Calculated properties

When tetragonal Mg3HgTe4 (I-42m) is calculated with r2SCAN+rVV10, the formation enthalpy is -0.80 eV per atom.

When rhombohedral RbScPo2 (R-3m) is calculated with HSE06, the theoretical Eg is 1.39 eV.

When the rhombohedral Ho2RuZn3(20-25) surface (R-3m) is calculated with r2SCAN, the surface formation energy is 1.51 J/m².

We ran r2SCAN on the (20-21) surface of CaAu2Zn3 (P6/mmm) and found that its surface formation energy is 1.00 J/m².

When the trigonal MgZr5Ru6(11-20) surface (P-3m1) is calculated with r2SCAN, the surface formation energy is 2.31 J/m².

When orthorhombic Fe5Co6Ge (Immm) is calculated with r2SCAN, the mass density is 8.46 g/cm3, the decomposition energy ΔEd (compound minus competing phases) is 5 meV/atom, the cohesive energy (E_coh) is 4.84 eV per atom and the DOS at the Fermi level is 0.26 per eV per atom.

We ran r2SCAN with the coupling to phonons on Pb2La4I3 (P-3m1) and found that its γ (r2SCAN) is 7.10 mJ/(mol K²).

When trigonal BaCa2MgSi2O8 (P-3) is calculated with r2SCAN, the bulk modulus B is 115 GPa.

We ran r2SCAN+rVV10 on LiYPtSn (F-43m) and found that its V/N is 18.6 A^3/atom.

We ran r2SCAN on LiAg6Cd (P4/mmm) and found that its shear modulus G is 23 GPa and its elastic modulus (E) is 62 GPa.

We ran HSE06 on orthorhombic Cu3NbTe2Se2 (Cmm2) and found that its theoretical Eg is 1.60 eV.

When orthorhombic GeAsSe (Pnna) is calculated with r2SCAN+rVV10, the lattice thermal conductivity along the a axis at 300 K from the Boltzmann transport equation with r2SCAN is 4.83 W/(m·K), the r2SCAN lattice thermal conductivity κL in the b direction at 300 K from the phonon Boltzmann equation is 5.25 W/(m·K), the κL,c(300 K) from DFT (r2SCAN) + phonon BTE is 0.80 W/(m·K), the phonon mean free path at which the normalized cumulative κL reaches 0.5 (BTE with r2SCAN, T = 300 K) is 48.4 nm, the Tr(κL)/3 of the isotopically pure material at 300 K (BTE, r2SCAN functional) is 3.74 W/(m·K) and the four-phonon scattering rate of heat-carrying phonons normalized to their total rate at 300 K (Boltzmann equation, r2SCAN functional) is 10.0 %.

When orthorhombic Li2PtO2 (Immm) is calculated with HSE06, the theoretical Eg is 3.55 eV.

We ran r2SCAN on La2Cu2Sn (Cmmm) and found that its net spin moment is 0.00 Bohr magnetons per atom.

We ran r2SCAN on orthorhombic Ti2Pd3 (Cmcm) and found that its formation enthalpy is -0.62 eV per atom.

We ran TASK on orthorhombic CuAlTeS (I2_12_12_1) and found that its theoretical Eg is 1.80 eV.

We ran r2SCAN on orthorhombic Co2Pd (Pnma) and found that its net spin moment is 1.39 Bohr magnetons per atom.

When NaTlO2 (R-3m) is calculated with G₀W₀@r2SCAN, before the exciton, the theoretical G0W0 band gap without excitonic effects is 1.97 eV.

We ran r2SCAN on orthorhombic V6Cr5Ru (Immm) and found that its theoretical Eg is 0.00 eV.

When MgGeAs2 (I-42d) (temperature: 300, mass of: Mg, mass: 112.4) is calculated with Boltzmann equation in r2SCAN+rVV10, with Mg's mass set to 112.4, the coherence fraction κC/(κP + κC) at 300 K from r2SCAN BTE calculations with one element's mass modified is 1.00 %, the 4-phonon to total scattering rate ratio τ_4ph⁻¹/τ_tot⁻¹ for heat-carrying modes with one element's mass rescaled (phonon BTE, r2SCAN, 300 K) is 10.0 %, the phonon mean free path at 50% cumulative lattice thermal conductivity at 300 K (BTE, r2SCAN, one element's mass changed) is 208.2 nm, the κL along a at 300 K (BTE, r2SCAN, one element's mass modified) is 9.86 W/(m·K), the b-direction κph at 300 K from the Peierls–Boltzmann equation at the r²SCAN level, with one element assigned a different atomic mass is 9.86 W/(m·K) and the phonon thermal conductivity in the c direction at 300 K from the BTE with r2SCAN force constants and one element assigned a different mass is 10.14 W/(m·K).

We ran r2SCAN on Ag2GeTeS2 (Cc) and found that its net spin moment is 0.00 Bohr magnetons per atom.

We ran HSE06 with independent particles, at long wavelengths on GaSiO3 (P-31m) and found that its Δn(ω→0) (IPA on HSE06 bands) is 0.040 and its static refractive index (HSE06, independent-particle approximation) is 1.75.

We ran r2SCAN+rVV10 on the cubic In7GaAs8(3 1 1) surface (F-43m) and found that its surface formation energy is 0.85 J/m².

We ran Boltzmann equation in the hybrid HSE06 on CrAsO4 (Pnma) and found that its coherence (tunnelling) conductivity normalised to total κL at 300 K (HSE06 + BTE) is 2.52 % and its average frequency-normalised phonon broadening at 300 K at the HSE06 level is 1.2 %.

When the α-Pt2Si(2 1 3) surface is calculated with PBEsol, the surface formation energy is 1.65 J/m².

When brownmillerite Sr2ScGaO5 (temperature: 300, mass of: Ga, mass: 300.0) is calculated with Boltzmann equation in r2SCAN, with Ga's mass set to 300, the Tr(κph)/3 at T = 300 K from the phonon Boltzmann equation at the r2SCAN level, with one atomic species assigned a different mass is 2.87 W/(m·K), the phonon thermal conductivity κph in the highest-κ direction at 300 K, from the Boltzmann equation with r2SCAN and a modified mass for one element is 2.97 W/(m·K), the lattice thermal conductivity along the least conductive direction at 300 K (BTE, r2SCAN, one element's atomic mass modified) is 2.69 W/(m·K), the ratio of κph along the most conductive direction to that along the least conductive at 300 K with one element assigned a different mass (Boltzmann transport, r²SCAN meta-GGA) is 1.11, the r2SCAN BTE isotope-pure κph at T = 300 K, averaged over directions, with one element assigned a different mass is 2.88 W/(m·K) and the mean relative phonon linewidth at 300 K (BTE, r2SCAN, one element's mass changed) is 3.36 %.

We ran r2SCAN+rVV10 on SbAsTeSe2 (R3m) and found that its shear modulus G is 23 GPa and its elastic modulus (E) is 58 GPa.

We ran r2SCAN on Sc5Mo2C7 (Immm) and found that its theoretical Eg is 0.00 eV.

When orthorhombic MnFe14Al (Cmmm) is calculated with r2SCAN, the V/N is 11.9 A^3/atom.

We ran r2SCAN on the monoclinic ZnBe2Se3(3 3 -1) surface (Cc) and found that its surface formation energy is 0.50 J/m².

We ran HSE06 on TlSrCl3 (Cmcm) and found that its HSE06 Fermi surface complexity factor for electrons is 0.9, its effective mass m* of electrons along the axis of smallest mass from the HSE06 hybrid functional is 0.611 m_e, its HSE06 conduction-band effective mass in the heavy-mass direction is 0.70 m_e, its smallest HSE06 direct gap between the first and second conduction bands near the band edge is 0.58 eV, its assured electron complexity factor (HSE06) is 0.9 and its assured electron density-of-states effective mass (HSE06) is 0.62 m_e.

When tetragonal Cd3CoFe8O16 (P-4m2) is calculated with r2SCAN+U, the shear modulus G is 55 GPa and the elastic modulus (E) is 150 GPa.